Relaxed structures from a DFT study of SiH4 adsorbed on Si-terminated tetragonal MoSi2(112) precovered with 5.6 I per nm²

They can include metastable forms and reference structures, such as a clean host or a free molecule. Learned potentials proposed many of the starting structures, and made any amorphous part.

A slab (H4I7Mo24Si61), relaxed in rev-vdW-DF2 with the first 48 atoms held:
96
Lattice="12.8556 0 0 -3.222 9.6417 0 0 0 27.5" pbc="T T F"
Si 3.178 3.18 6
Si 9.606 3.18 6
Si -0.039 6.394 6
Si 6.389 6.394 6
Si 3.172 9.608 6
Si 9.6 9.608 6
Si 5.609 2.397 6.673
Si 12.036 2.397 6.673
Si 2.392 5.611 6.673
Si 8.82 5.611 6.673
Si -0.825 8.825 6.673
Si 5.603 8.825 6.673
Mo 1.581 1.583 7.321
Mo 8.009 1.583 7.321
Mo 4.793 4.797 7.321
Mo 11.22 4.797 7.321
Mo 1.576 8.011 7.321
Mo 8.004 8.011 7.321
Si 3.982 0.769 7.968
Si 10.41 0.769 7.968
Si 0.765 3.983 7.968
Si 7.193 3.983 7.968
Si 3.977 7.197 7.968
Si 10.404 7.197 7.968
Si 3.196 3.199 8.641
Si 9.624 3.199 8.641
Si -0.02 6.413 8.641
Si 6.407 6.413 8.641
Si 3.191 9.627 8.641
Si 9.619 9.627 8.641
Mo 5.597 2.385 9.289
Mo 12.024 2.385 9.289
Mo 2.38 5.599 9.289
Mo 8.808 5.599 9.289
Mo -0.836 8.813 9.289
Mo 5.591 8.813 9.289
Si 1.57 1.571 9.937
Si 7.997 1.571 9.937
Si 4.781 4.785 9.937
Si 11.209 4.785 9.937
Si 1.564 7.999 9.937
Si 7.992 7.999 9.937
Si 4 0.787 10.609
Si 10.428 0.787 10.609
Si 0.784 4.001 10.609
Si 7.212 4.001 10.609
Si 3.995 7.215 10.609
Si 10.423 7.215 10.609
Mo -0.021 6.415 11.238
Mo 6.399 6.405 11.233
Mo 3.189 9.619 11.239
Mo 3.207 3.197 11.264
Mo 9.627 3.178 11.254
Mo 9.6 9.628 11.263
Si 5.622 2.4 11.88
Si 12.032 2.397 11.867
Si 2.4 5.606 11.865
Si 8.788 5.621 11.89
Si -0.799 8.83 11.86
Si 5.545 8.873 11.859
Si 4.825 4.815 12.642
Si 8.113 7.964 12.631
Si 11.234 4.791 12.737
Si 1.57 7.996 12.748
Si 1.604 1.582 12.784
Si 7.993 1.56 12.776
Mo 4.022 0.79 13.127
Mo 0.796 4.016 13.109
Mo -2.388 7.226 13.128
Mo 3.989 7.196 13.149
Mo 10.468 0.826 13.246
Mo 7.24 4.003 13.162
Si 9.642 3.156 13.812
Si -0.045 6.378 13.834
Si 9.655 9.572 13.848
Si 3.208 3.183 13.866
Si 3.171 9.501 13.871
Si 6.187 8.139 14.039
Si 5.863 2.215 14.474
Si -0.543 2.363 14.455
Si 9.153 5.462 14.47
Si 2.336 5.699 14.471
Si 6.085 5.838 14.494
Si -0.739 8.874 14.47
I 9.781 0.089 15.996
I 6.158 1.836 16.946
I -0.461 2.522 16.939
I 9.48 5.492 16.938
I 5.58 5.774 16.936
I 1.789 6.035 16.903
I -0.861 9.031 16.953
H 2.978 2.88 17.636
Si 3.054 2.96 19.118
H 4.039 4.005 19.524
H 3.478 1.643 19.675
H 1.712 3.313 19.669

A slab (H4I7Mo24Si61), relaxed in rev-vdW-DF2 with the first 48 atoms held:
96
Lattice="12.8556 0 0 -3.222 9.6417 0 0 0 27.5" pbc="T T F"
Si 3.178 3.18 6
Si 9.606 3.18 6
Si -0.039 6.394 6
Si 6.389 6.394 6
Si 3.172 9.608 6
Si 9.6 9.608 6
Si 5.609 2.397 6.673
Si 12.036 2.397 6.673
Si 2.392 5.611 6.673
Si 8.82 5.611 6.673
Si -0.825 8.825 6.673
Si 5.603 8.825 6.673
Mo 1.581 1.583 7.321
Mo 8.009 1.583 7.321
Mo 4.793 4.797 7.321
Mo 11.22 4.797 7.321
Mo 1.576 8.011 7.321
Mo 8.004 8.011 7.321
Si 3.982 0.769 7.968
Si 10.41 0.769 7.968
Si 0.765 3.983 7.968
Si 7.193 3.983 7.968
Si 3.977 7.197 7.968
Si 10.404 7.197 7.968
Si 3.196 3.199 8.641
Si 9.624 3.199 8.641
Si -0.02 6.413 8.641
Si 6.407 6.413 8.641
Si 3.191 9.627 8.641
Si 9.619 9.627 8.641
Mo 5.597 2.385 9.289
Mo 12.024 2.385 9.289
Mo 2.38 5.599 9.289
Mo 8.808 5.599 9.289
Mo -0.836 8.813 9.289
Mo 5.591 8.813 9.289
Si 1.57 1.571 9.937
Si 7.997 1.571 9.937
Si 4.781 4.785 9.937
Si 11.209 4.785 9.937
Si 1.564 7.999 9.937
Si 7.992 7.999 9.937
Si 4 0.787 10.609
Si 10.428 0.787 10.609
Si 0.784 4.001 10.609
Si 7.212 4.001 10.609
Si 3.995 7.215 10.609
Si 10.423 7.215 10.609
Mo 3.192 3.191 11.243
Mo 9.622 3.203 11.25
Mo -0.019 6.412 11.261
Mo 6.411 6.418 11.253
Mo 3.184 9.617 11.255
Mo 9.625 9.617 11.295
Si 5.607 2.409 11.857
Si 12.044 2.416 11.866
Si 2.398 5.608 11.872
Si 8.822 5.626 11.869
Si 5.61 8.822 11.863
Si -0.834 8.814 11.985
Si 1.64 7.982 12.59
Si 1.633 1.613 12.718
Si 7.983 1.576 12.731
Si 4.789 4.774 12.75
Si 11.208 4.806 12.697
Si 7.992 8.013 12.765
Mo 4.065 0.799 13.146
Mo 10.388 0.814 13.112
Mo 0.799 4.035 13.141
Mo 7.216 4.006 13.12
Mo 4.023 7.213 13.136
Mo 10.409 7.155 13.18
Si 12.674 0.295 13.807
Si 9.567 3.159 13.828
Si 6.393 6.362 13.839
Si 3.221 3.101 13.853
Si -0.041 6.359 13.86
Si 3.206 9.552 13.851
Si 5.853 2.309 14.463
Si 11.902 2.682 14.494
Si 2.711 5.422 14.479
Si 8.867 5.539 14.479
Si 5.707 8.828 14.472
Si 0.341 8.599 14.715
I -2.528 8.565 15.739
I 6.098 2.236 16.937
I 3.095 5.008 16.929
I 11.915 2.595 16.991
I 8.788 5.404 16.987
I 5.815 8.738 16.963
I 1.099 8.255 17.07
H 2.504 1.595 17.352
Si 2.294 1.4 18.814
H 1.417 0.211 19.032
H 1.638 2.606 19.398
H 3.604 1.175 19.489

A slab (H4I7Mo24Si61), relaxed in rev-vdW-DF2 with the first 48 atoms held:
96
Lattice="12.8556 0 0 -3.222 9.6417 0 0 0 27.5" pbc="T T F"
Si 3.178 3.18 6
Si 9.606 3.18 6
Si -0.039 6.394 6
Si 6.389 6.394 6
Si 3.172 9.608 6
Si 9.6 9.608 6
Si 5.609 2.397 6.673
Si 12.036 2.397 6.673
Si 2.392 5.611 6.673
Si 8.82 5.611 6.673
Si -0.825 8.825 6.673
Si 5.603 8.825 6.673
Mo 1.581 1.583 7.321
Mo 8.009 1.583 7.321
Mo 4.793 4.797 7.321
Mo 11.22 4.797 7.321
Mo 1.576 8.011 7.321
Mo 8.004 8.011 7.321
Si 3.982 0.769 7.968
Si 10.41 0.769 7.968
Si 0.765 3.983 7.968
Si 7.193 3.983 7.968
Si 3.977 7.197 7.968
Si 10.404 7.197 7.968
Si 3.196 3.199 8.641
Si 9.624 3.199 8.641
Si -0.02 6.413 8.641
Si 6.407 6.413 8.641
Si 3.191 9.627 8.641
Si 9.619 9.627 8.641
Mo 5.597 2.385 9.289
Mo 12.024 2.385 9.289
Mo 2.38 5.599 9.289
Mo 8.808 5.599 9.289
Mo -0.836 8.813 9.289
Mo 5.591 8.813 9.289
Si 1.57 1.571 9.937
Si 7.997 1.571 9.937
Si 4.781 4.785 9.937
Si 11.209 4.785 9.937
Si 1.564 7.999 9.937
Si 7.992 7.999 9.937
Si 4 0.787 10.609
Si 10.428 0.787 10.609
Si 0.784 4.001 10.609
Si 7.212 4.001 10.609
Si 3.995 7.215 10.609
Si 10.423 7.215 10.609
Mo 3.197 3.201 11.239
Mo 9.616 3.192 11.234
Mo 6.407 6.406 11.243
Mo 9.62 9.605 11.25
Mo -0.039 6.412 11.263
Mo 3.201 9.625 11.26
Si 5.616 2.393 11.866
Si 12.005 2.406 11.892
Si 2.415 5.616 11.86
Si 8.763 5.657 11.857
Si -0.83 8.825 11.868
Si 5.618 8.829 11.88
Si 8.045 1.602 12.649
Si -1.528 4.75 12.635
Si 1.597 1.576 12.739
Si 4.791 4.783 12.748
Si 1.599 8.004 12.781
Si 7.989 7.992 12.767
Mo 4.014 0.798 13.107
Mo 0.83 4.01 13.128
Mo 4.014 7.218 13.123
Mo 10.457 0.79 13.165
Mo 7.206 3.981 13.153
Mo -2.393 7.256 13.241
Si 3.187 3.151 13.833
Si 9.64 9.579 13.805
Si 0.021 6.341 13.851
Si 6.387 6.296 13.875
Si 3.208 9.605 13.854
Si 9.392 4.956 14.045
Si -0.459 2.233 14.474
Si 5.601 2.425 14.478
Si 9.332 2.654 14.488
Si 2.533 5.603 14.468
Si -0.492 8.74 14.458
Si 5.82 8.665 14.475
I 9.715 6.584 15.985
I -0.063 2.165 16.935
I 5.119 2.559 16.931
I -0.339 8.808 16.946
I 8.915 2.666 16.954
I 2.489 5.708 16.953
I 5.936 8.376 16.964
H 6.68 5.266 18.346
H 8.853 6.073 19.096
Si 7.543 5.506 19.533
H 7.784 4.221 20.251
H 6.88 6.474 20.453

A slab (H4I7Mo24Si61), relaxed in rev-vdW-DF2 with the first 48 atoms held:
96
Lattice="12.8556 0 0 -3.222 9.6417 0 0 0 27.5" pbc="T T F"
Si 3.178 3.18 6
Si 9.606 3.18 6
Si -0.039 6.394 6
Si 6.389 6.394 6
Si 3.172 9.608 6
Si 9.6 9.608 6
Si 5.609 2.397 6.673
Si 12.036 2.397 6.673
Si 2.392 5.611 6.673
Si 8.82 5.611 6.673
Si -0.825 8.825 6.673
Si 5.603 8.825 6.673
Mo 1.581 1.583 7.321
Mo 8.009 1.583 7.321
Mo 4.793 4.797 7.321
Mo 11.22 4.797 7.321
Mo 1.576 8.011 7.321
Mo 8.004 8.011 7.321
Si 3.982 0.769 7.968
Si 10.41 0.769 7.968
Si 0.765 3.983 7.968
Si 7.193 3.983 7.968
Si 3.977 7.197 7.968
Si 10.404 7.197 7.968
Si 3.196 3.199 8.641
Si 9.624 3.199 8.641
Si -0.02 6.413 8.641
Si 6.407 6.413 8.641
Si 3.191 9.627 8.641
Si 9.619 9.627 8.641
Mo 5.597 2.385 9.289
Mo 12.024 2.385 9.289
Mo 2.38 5.599 9.289
Mo 8.808 5.599 9.289
Mo -0.836 8.813 9.289
Mo 5.591 8.813 9.289
Si 1.57 1.571 9.937
Si 7.997 1.571 9.937
Si 4.781 4.785 9.937
Si 11.209 4.785 9.937
Si 1.564 7.999 9.937
Si 7.992 7.999 9.937
Si 4 0.787 10.609
Si 10.428 0.787 10.609
Si 0.784 4.001 10.609
Si 7.212 4.001 10.609
Si 3.995 7.215 10.609
Si 10.423 7.215 10.609
Mo 3.186 9.621 11.243
Mo 3.198 3.201 11.268
Mo 9.627 3.203 11.253
Mo -0.015 6.402 11.289
Mo 6.402 6.404 11.255
Mo 9.618 9.629 11.252
Si 5.614 2.393 11.874
Si 12.04 2.412 11.868
Si 8.825 5.608 11.864
Si -0.817 8.84 11.869
Si 5.603 8.838 11.854
Si 2.381 5.602 11.983
Si 4.858 4.775 12.588
Si 1.57 1.591 12.7
Si 8.006 1.562 12.749
Si 1.622 8.04 12.726
Si 7.98 8.007 12.734
Si 11.207 4.796 12.768
Mo 4.012 0.821 13.139
Mo 10.432 0.792 13.116
Mo 7.236 3.998 13.14
Mo 4.056 7.231 13.137
Mo 10.386 7.237 13.115
Mo 0.769 3.941 13.18
Si 9.605 3.15 13.839
Si -0.181 6.69 13.802
Si 3.211 9.537 13.849
Si 9.567 9.587 13.834
Si 3.173 3.147 13.869
Si 6.42 6.347 13.851
Si 5.893 2.22 14.484
Si 12.071 2.331 14.474
Si 8.907 5.624 14.475
Si 5.815 8.761 14.456
Si -0.943 9.083 14.498
Si 3.56 5.402 14.72
I 0.718 5.336 15.751
I 6.046 8.822 16.929
I 6.102 1.797 16.951
I 11.937 2.207 16.982
I 8.986 5.542 16.967
I -0.901 8.892 16.992
I 4.436 5.286 17.051
H 2.481 2.589 17.622
Si 2.278 2.87 19.067
H 1.555 4.167 19.228
H 1.47 1.778 19.684
H 3.601 2.958 19.753

A slab (H4I7Mo24Si61), relaxed in rev-vdW-DF2 with the first 48 atoms held:
96
Lattice="12.8556 0 0 -3.222 9.6417 0 0 0 27.5" pbc="T T F"
Si 3.178 3.18 6
Si 9.606 3.18 6
Si -0.039 6.394 6
Si 6.389 6.394 6
Si 3.172 9.608 6
Si 9.6 9.608 6
Si 5.609 2.397 6.673
Si 12.036 2.397 6.673
Si 2.392 5.611 6.673
Si 8.82 5.611 6.673
Si -0.825 8.825 6.673
Si 5.603 8.825 6.673
Mo 1.581 1.583 7.321
Mo 8.009 1.583 7.321
Mo 4.793 4.797 7.321
Mo 11.22 4.797 7.321
Mo 1.576 8.011 7.321
Mo 8.004 8.011 7.321
Si 3.982 0.769 7.968
Si 10.41 0.769 7.968
Si 0.765 3.983 7.968
Si 7.193 3.983 7.968
Si 3.977 7.197 7.968
Si 10.404 7.197 7.968
Si 3.196 3.199 8.641
Si 9.624 3.199 8.641
Si -0.02 6.413 8.641
Si 6.407 6.413 8.641
Si 3.191 9.627 8.641
Si 9.619 9.627 8.641
Mo 5.597 2.385 9.289
Mo 12.024 2.385 9.289
Mo 2.38 5.599 9.289
Mo 8.808 5.599 9.289
Mo -0.836 8.813 9.289
Mo 5.591 8.813 9.289
Si 1.57 1.571 9.937
Si 7.997 1.571 9.937
Si 4.781 4.785 9.937
Si 11.209 4.785 9.937
Si 1.564 7.999 9.937
Si 7.992 7.999 9.937
Si 4 0.787 10.609
Si 10.428 0.787 10.609
Si 0.784 4.001 10.609
Si 7.212 4.001 10.609
Si 3.995 7.215 10.609
Si 10.423 7.215 10.609
Mo 3.196 3.186 11.241
Mo 3.184 9.618 11.23
Mo 9.617 3.178 11.282
Mo -0.015 6.409 11.258
Mo 6.41 6.402 11.266
Mo 9.597 9.636 11.264
Si 5.556 8.847 11.845
Si 5.554 2.439 11.853
Si 12.049 2.405 11.86
Si 2.405 5.605 11.864
Si 8.819 5.615 11.873
Si -0.811 8.818 11.864
Si 8.122 1.537 12.649
Si 1.601 8.02 12.635
Si 1.603 1.576 12.722
Si 8.034 8.001 12.732
Si -1.586 4.803 12.77
Si 4.768 4.759 12.773
Mo 0.821 4.009 13.109
Mo -2.412 7.229 13.115
Mo 4 7.208 13.145
Mo 3.998 0.761 13.155
Mo 7.255 4.028 13.231
Mo 10.477 0.812 13.274
Si 9.686 3.181 13.845
Si 6.451 6.296 13.822
Si -3.186 9.571 13.844
Si 3.195 3.079 13.885
Si 0.013 6.383 13.86
Si 6.181 1.728 14.043
Si 5.835 8.51 14.252
Si -0.474 2.337 14.453
Si 2.62 5.438 14.462
Si 9.187 5.515 14.464
Si -0.761 8.811 14.484
Si 2.884 9.072 14.475
I 6.547 3.324 15.996
I 9.887 0.204 16.183
I -0.477 2.677 16.939
I 2.82 5.155 16.953
I 9.145 5.758 16.958
I -1.133 8.934 16.962
I 2.751 9.032 16.984
H 4.229 2.152 18.126
H 2.12 2.199 19.35
Si 3.602 2.102 19.474
H 3.964 0.821 20.146
H 4.101 3.245 20.294

A slab (H4I7Mo24Si61), relaxed in rev-vdW-DF2 with the first 48 atoms held:
96
Lattice="12.8556 0 0 -3.222 9.6417 0 0 0 27.5" pbc="T T F"
Si 3.178 3.18 6
Si 9.606 3.18 6
Si -0.039 6.394 6
Si 6.389 6.394 6
Si 3.172 9.608 6
Si 9.6 9.608 6
Si 5.609 2.397 6.672
Si 12.036 2.397 6.672
Si 2.392 5.611 6.672
Si 8.82 5.611 6.672
Si -0.825 8.824 6.672
Si 5.603 8.824 6.672
Mo 1.581 1.583 7.32
Mo 8.009 1.583 7.32
Mo 4.793 4.797 7.32
Mo 11.22 4.797 7.32
Mo 1.576 8.01 7.32
Mo 8.004 8.01 7.32
Si 3.982 0.769 7.968
Si 10.41 0.769 7.968
Si 0.765 3.983 7.968
Si 7.193 3.983 7.968
Si 3.977 7.197 7.968
Si 10.404 7.197 7.968
Si 3.196 3.199 8.641
Si 9.624 3.199 8.641
Si -0.02 6.413 8.641
Si 6.407 6.413 8.641
Si 3.191 9.627 8.641
Si 9.619 9.627 8.641
Mo 5.597 2.385 9.289
Mo 12.024 2.385 9.289
Mo 2.38 5.599 9.289
Mo 8.808 5.599 9.289
Mo -0.836 8.813 9.289
Mo 5.591 8.813 9.289
Si 1.57 1.571 9.937
Si 7.997 1.571 9.937
Si 4.781 4.785 9.937
Si 11.209 4.785 9.937
Si 1.564 7.999 9.937
Si 7.992 7.999 9.937
Si 4 0.787 10.609
Si 10.428 0.787 10.609
Si 0.784 4.001 10.609
Si 7.212 4.001 10.609
Si 3.995 7.215 10.609
Si 10.423 7.215 10.609
Mo 3.186 9.62 11.242
Mo 3.198 3.2 11.265
Mo 9.627 3.204 11.253
Mo -0.015 6.402 11.291
Mo 6.402 6.404 11.256
Mo 9.617 9.63 11.251
Si 5.615 2.394 11.874
Si 12.04 2.412 11.868
Si 8.825 5.608 11.864
Si -0.817 8.842 11.867
Si 5.602 8.837 11.856
Si 2.382 5.602 11.983
Si 4.858 4.772 12.589
Si 1.57 1.591 12.699
Si 8.007 1.562 12.749
Si 1.624 8.041 12.725
Si 7.979 8.005 12.733
Si 11.208 4.797 12.766
Mo 4.013 0.822 13.137
Mo 10.433 0.792 13.118
Mo 7.238 3.998 13.14
Mo 4.057 7.229 13.14
Mo 10.385 7.239 13.114
Mo 0.77 3.941 13.18
Si 9.609 3.148 13.84
Si -0.183 6.702 13.803
Si 3.213 9.536 13.849
Si 9.566 9.585 13.832
Si 3.175 3.147 13.865
Si 6.421 6.345 13.852
Si 5.9 2.217 14.484
Si -0.772 2.322 14.474
Si 8.916 5.619 14.473
Si 5.825 8.753 14.459
Si -0.945 9.092 14.495
Si 3.556 5.396 14.716
I 0.695 5.342 15.747
I 6.137 1.78 16.948
I 6.05 8.767 16.935
I 11.998 2.174 16.983
I 9.011 5.534 16.966
I -0.867 8.965 16.989
I 4.362 5.205 17.069
H 2.508 2.461 18.454
H 1.268 4.483 19.025
Si 1.967 3.283 19.57
H 0.999 2.474 20.365
H 3.084 3.731 20.452

A slab (I7Mo24Si60), relaxed in rev-vdW-DF2 with the first 48 atoms held:
91
Lattice="12.8556 0 0 -3.222 9.6417 0 0 0 27.5" pbc="T T F"
Si 3.178 3.18 6
Si 9.606 3.18 6
Si -0.039 6.394 6
Si 6.389 6.394 6
Si 3.172 9.608 6
Si 9.6 9.608 6
Si 5.609 2.397 6.673
Si 12.036 2.397 6.673
Si 2.392 5.611 6.673
Si 8.82 5.611 6.673
Si -0.825 8.825 6.673
Si 5.603 8.825 6.673
Mo 1.581 1.583 7.321
Mo 8.009 1.583 7.321
Mo 4.793 4.797 7.321
Mo 11.22 4.797 7.321
Mo 1.576 8.011 7.321
Mo 8.004 8.011 7.321
Si 3.982 0.769 7.968
Si 10.41 0.769 7.968
Si 0.765 3.983 7.968
Si 7.193 3.983 7.968
Si 3.977 7.197 7.968
Si 10.404 7.197 7.968
Si 3.196 3.199 8.641
Si 9.624 3.199 8.641
Si -0.02 6.413 8.641
Si 6.407 6.413 8.641
Si 3.191 9.627 8.641
Si 9.619 9.627 8.641
Mo 5.597 2.385 9.289
Mo 12.024 2.385 9.289
Mo 2.38 5.599 9.289
Mo 8.808 5.599 9.289
Mo -0.836 8.813 9.289
Mo 5.591 8.813 9.289
Si 1.57 1.571 9.937
Si 7.997 1.571 9.937
Si 4.781 4.785 9.937
Si 11.209 4.785 9.937
Si 1.564 7.999 9.937
Si 7.992 7.999 9.937
Si 4 0.787 10.609
Si 10.428 0.787 10.609
Si 0.784 4.001 10.609
Si 7.212 4.001 10.609
Si 3.995 7.215 10.609
Si 10.423 7.215 10.609
Mo 3.192 3.191 11.242
Mo 9.623 3.203 11.251
Mo -0.019 6.413 11.264
Mo 6.411 6.417 11.253
Mo 3.184 9.617 11.255
Mo 9.625 9.616 11.294
Si 5.607 2.409 11.856
Si 12.043 2.416 11.866
Si 2.399 5.608 11.872
Si 8.823 5.626 11.869
Si 5.608 8.822 11.863
Si -0.835 8.815 11.984
Si 1.64 7.985 12.591
Si 1.632 1.615 12.72
Si 7.982 1.578 12.732
Si 11.209 4.806 12.697
Si 4.788 4.776 12.751
Si 7.992 8.012 12.764
Mo 4.063 0.8 13.144
Mo 10.386 0.813 13.112
Mo 0.798 4.035 13.136
Mo 7.216 4.007 13.12
Mo 4.021 7.213 13.139
Mo 10.409 7.155 13.18
Si 12.673 0.296 13.804
Si 9.57 3.156 13.831
Si 6.394 6.362 13.84
Si 3.219 3.106 13.851
Si -0.039 6.359 13.863
Si 3.205 9.557 13.851
Si 5.841 2.318 14.462
Si 11.912 2.676 14.497
Si 2.69 5.429 14.482
Si 8.874 5.532 14.477
Si 5.707 8.827 14.472
Si 0.331 8.605 14.714
I -2.55 8.563 15.738
I 6.058 2.277 16.939
I 2.988 4.987 16.939
I -0.84 2.562 16.991
I 8.826 5.375 16.986
I 5.804 8.738 16.964
I 1.045 8.336 17.092
